A Zn atom (in CH3Zn; bonded to C, and to 3 Rh of the surface) of reacted ZnMe2 (split into CH3Zn (on Rh) and CH3 (on Rh)) on uncovered (111) face of rhodium (1.01 nm⁻² coverage) was studied in PBEsol ΔSCF on r2SCAN+rVV10 geometries (remark: its lab check passed, but had no case like this; its calibration, in a metal, may not carry over; other products may be lower), where its core-level Zn 2p3/2 binding energy (from the Fermi level, calibrated to one measured line) equals 1020.75 eV.

Within ωB97X-D3(BJ), the gas-phase abstraction AlF3 + SiCl3 → AlF2 + SiCl3F is found to have a reaction entropy at 298 K and 1 bar of -0.6 J/(mol K) and a zero-point contribution to the reaction enthalpy of 0.4 kJ/mol.

An O atom (bonded to 3 In; 3.00 Å from the defect) at interstitial H (charge +1; as a hydroxyl; nearest metals In at 2.6 Å, In at 2.8 Å, In at 2.9 Å, In at 3.0 Å and Ga at 3.1 Å) in amorphous InGaZnO_x (In/Ga/Zn molar ratio 2/2/1) was studied in LAK on r2SCAN geometries (remark: such values missed their lab check; a learned potential made the glass), where its quadrupole coupling C_Q of ¹⁷O equals 4.99 MHz.

Within r2SCAN+rVV10, Si2Cl6 on clean Cu(111) (coverage 1.14 per nm², reacted: split into Si2Cl5 (on Cu) and Cl (on Cu), 1 Si-Cl bond opened) (remark: this method missed its lab check; other products may be lower) is found to have a reactive adsorption energy from the gas (negative if exothermic) of -2.01 eV.

amorphous indium gallium oxide (In:Ga = 2:1 in atomic ratio) with interstitial hydrogen (Δμ = 0 relative to ½H2, E_F = CBM, sample 4 with 180 atoms) was studied in hybrid DFT (HSE06) (remark: a learned potential made the glass; the activation energy is too high, to judge by measurements), where its lowest formation energy plus long-range migration barrier (charge +1) equals 0.11 eV.

the reaction Ni(tmeda)Cl2(g) + [Al(CH3)3]2(g) → Ni(s) + 2 Al(CH3)2Cl(g) + tmeda(g) + C2H2(g) + 2 H2(g) (tmeda: tetramethylethylenediamine) was studied in rev-vdW-DF2 (remark: this method missed its lab check, putting depositions too far uphill), where its electronic reaction energy equals 2.31 eV, its reaction free energy with each gas at 1 bar (200 °C) equals -1.23 eV, its reaction free energy with each gas at 1 bar (300 °C) equals -1.84 eV and its reaction free energy with each gas at 1 bar (400 °C) equals -2.46 eV.

A fluorine interstitial defect (F_i) in rhombohedral barium titanate was studied in DD-RSH-CAM (remark: the guest may have taken a host atom's site; this charge state isn't settled), where its distance from the F atom to its nearest neighbour, Ti (charge +3) equals 2.01 Å.

the aqueous cleavage of the Ge-O bond of GeH2(GeH3)-OH (a cluster model of germanium) by H2O2 (keeping its O-O bond) (extra explicit waters: 3, etchant: 1 M, mechanism: associative) was studied in ωB97M-V/C-PCM//B3LYP-D4 (remark: this method missed its lab check; the change with temperature is unreliable), where its log10 of the Eyring rate per bond in s⁻¹ (80 °C, 1 mol/L of etchant) equals -4.2.

Within DFT (r2SCAN), an In atom (bonded to 5 O; 3.72 Å from the defect) at an O vacancy (charge +2; the missing O was bonded to 1 In and 2 Zn; nearest metals In at 2.4 Å, Zn at 2.4 Å, Zn at 2.7 Å, In at 3.6 Å and In at 3.7 Å) in amorphous indium-zinc oxide (5:1 In:Zn) (remark: not checked against measurements; a learned potential made the glass; without the cell's charged background, about 0.2 eV higher per unit of positive charge; with the core hole its sign may differ) is found to have an initial-state In 1s binding-energy shift (relative to its element's mean in the defect-free film) of 0.24 eV and an initial-state In 1s binding-energy shift (relative to the same atom without the defect) of -0.13 eV.

The hop of a single Pt impurity into an adjacent Ru vacancy in ruthenium (No. 194) (jump vector (0.33, 0.67, 0.5) in fractional coordinates, jump length 2.64 Å) was studied in RPBE (remark: not checked against measurements), where its energy barrier equals 2.11 eV.

The model's 2 Al atoms bonded to six O in the amorphous Al2O3 in a stack of Al2O3 film on a cation-terminated (001) In0.5Ga0.5As substrate was studied in PBEsol on HSE06 geometries (remark: atoms' shifts narrowly missed their lab check; one small model of the interface; the alloy is an ordered stand-in; the frozen core made Al's shifts 12% off in test molecules), where its mean initial-state Al 2p binding-energy shift (relative to the mean line inside the amorphous Al2O3) equals 0.17 eV, its lowest initial-state Al 2p binding-energy shift (relative to the mean line inside the amorphous Al2O3) equals 0.14 eV and its highest initial-state Al 2p binding-energy shift (relative to the mean line inside the amorphous Al2O3) equals 0.20 eV.

Within r2SCAN ΔSCF on r2SCAN+rVV10 geometries, a surface Ti atom (bonded to H and 8 Si, and to C and Al of the adsorbate; 0.1 Å above the adsorbate-free surface's top heavy atom) beside intact adsorbed AlMe3 on bare C54-TiSi2(001) (coverage 0.64 per nm²) (remark: its lab check passed, but had no case like this; the thin slab distorts; the surface is metastable, as it has a lower form; its calibration, in a metal, may not carry over; a bond of the surface opens) is found to have a core-level Ti 2p3/2 binding energy (from the Fermi level, calibrated to one measured line) of 454.06 eV.

Within LAK on r2SCAN geometries, an In atom (neighbours O at 2.16, 2.18, 2.32, 2.33 and 2.38 Å; H at 1.75 Å; nearest metal In at 3.20 Å; 1.75 Å from the defect) at interstitial H (charge -1; as H on metal; nearest metals In at 1.7 Å, In at 2.1 Å, In at 3.1 Å, Ga at 3.2 Å and Ga at 3.4 Å) in amorphous InGaZnO_x (In/Ga/Zn molar ratio 4/1/1) (remark: such values missed their lab check, which had only other elements; a learned potential made the glass; usually not the lowest form at this charge) is found to have a quadrupole coupling C_Q of ¹¹⁵In of -376 MHz and a field-gradient asymmetry η of 0.56.

Within r2SCAN+rVV10, wurtzite ZnO with 25% Be on the cation sublattice ((0001) film, in-plane biaxial strain -3%, a single quasi-random Zn36Be12O48 configuration) (remark: not checked against measurements; functionals disagree widely) is found to have an electromechanical coupling kt² of 0.8 %.

Within rev-vdW-DF2, the band of the Al-Cl stretch of Cl bonded to Al and Mo (mixed with the motion of the slab's own bonds; 3 modes per cell) at the reacting site after the step MoOCl4 → MoOCl3* + Cl* on uncovered (111) face of aluminum (1.1 nm² per periodic cell) (remark: not checked against measurements; the product may have lower forms) is found to have an infrared intensity (per cell, field normal to the surface) of 11 km/mol.

Within DFT-LDA, Lu-doped monoclinic HfO2 (P21/c) with Lu on 12.5% of cation sites and charge-compensating vacancies on 3.12% of O sites (cell and ions relaxed to zero stress, single Hf28Lu4O62 SQS cell) (remark: not checked against measurements) is found to have a mean optical permittivity of 4.84.

Within DFT (PBEsol), the coincidence interface of Al3Sc(111) with Ru(0001) (heterointerface cell of 3:13 surface cells at 16.1°, Ru lattice strained to fit by 2.7% and 2.7%) (remark: the same calculation in r2SCAN missed its lab check; an idealized interface) is found to have a work of adhesion of 4.15 J/m².

Interstitial nitrogen (N_i) in beta-silicon nitride (charge 0, spin 1/2, about Cs symmetry, nucleus: N with 3 Si at 1.71 to 1.74 Å, 2.73 Å from the atom with the most spin, mean of 2 alike) was studied in PBEsol on HSE06 geometries, where its isotropic ¹⁴N hyperfine coupling a equals 5.86 MHz, its axial ¹⁴N hyperfine coupling b (A∥ = a + 2b) equals 0.83 MHz, its quadrupole coupling eQVzz/h of ¹⁴N equals -2.01 MHz and its net spin on the atom (in its Voronoi cell) equals 0.015 electrons.

An O atom (bonded to 1 In, 1 Ga and 2 Zn; 2.97 Å from the defect) at an O vacancy holding one H (charge +1; as H on metal; the missing O was bonded to 1 Ga and 2 Zn; nearest metals Ga at 1.9 Å, Zn at 2.0 Å, Zn at 2.8 Å, Zn at 3.0 Å and Zn at 3.3 Å) in amorphous InGaZnO_x (In/Ga/Zn molar ratio 2/1/1) was studied in HSE06 on r2SCAN geometries (remark: such values missed their lab check; a learned potential made the glass; the sign means little, as η is near 1), where its quadrupole coupling C_Q of ¹⁷O equals 2.82 MHz.

Within DFT (r2SCAN), V_O-mediated Cl_O diffusion in rock-salt magnesium oxide (path: the lowest for long-range travel, charge +1) (remark: a rival form or path lies close; a doubtful electronic state; not checked against measurements) is found to have a migration volume (positive if pressure raises the barrier) of 10.8 Å³, a slope of the migration barrier with tensile biaxial strain in the (001) plane (minimum over orientations) of -233 meV/%, a slope of the migration barrier with tensile biaxial strain in the (001) plane (maximum over orientations) of -118 meV/%, a slope of the migration barrier with tensile strain under uniaxial stress along [110] (minimum over orientations) of -162 meV/% and a slope of the migration barrier with tensile strain under uniaxial stress along [110] (maximum over orientations) of -41 meV/%.

An O atom (bonded to 4 In; 3.49 Å from the defect) at interstitial H (charge +1; as a hydroxyl; nearest metals In at 2.7 Å, In at 2.8 Å, In at 2.8 Å, Ga at 3.0 Å and In at 3.2 Å) in amorphous indium-gallium oxide (3:1 In:Ga) was studied in DFT (r2SCAN) (remark: such values missed their lab check; a learned potential made the glass; includes a lasting rearrangement of the glass), where its quadrupole coupling C_Q of ¹⁷O equals -2.62 MHz and its field-gradient asymmetry η equals 0.21.

Slip by 1/2[1-11] on (110) in NiAl (Pm-3m) (under 3% compressive strain along the plane's normal, counting the work against that constant stress) was studied in LDA on r2SCAN geometries (remark: not checked against measurements), where its unstable stacking fault energy (also relaxed sideways) equals 943 mJ/m².

InP (F-43m) with Be replacing 1.56% of the In atoms (3.1×10²⁰ cm⁻³) (periodically repeated neutral impurity, at the pure host's r2SCAN+rVV10 lattice constants, SOC not included) was studied in TASK on r2SCAN geometries (remark: not checked against measurements), where its Fermi level below the valence band edge equals 0.113 eV and its Fermi level below the conduction band edge equals 1.925 eV.

(0001)-oriented wurtzite AlN between shorted (110)-oriented rhodium electrodes (t_FE = 8 cation layers, Rh (FCC) strained to match the FE, single domain, abrupt metal/FE interfaces) was studied in PBEsol with a finer k-mesh on r2SCAN+rVV10 geometries (remark: the same calculation in r2SCAN+rVV10 missed its lab check; includes any change in the interface's bonding), where its change in the electron barrier on polarization switching (pointing away from the electrode minus toward it) equals 0.93 eV.